According to DFT (r2SCAN), C4 Hf2 W1 Zr1 (space group C2/m) (-1% isotropic strain within the (100) plane) has an average volume per atom of 11.8 Å^3/atom.